[SOGGA] AgAu5(010) surface [Cmmm, orthorhombic], thickness t = 12.4 Å: calculated bandgap energy = 0.00 eV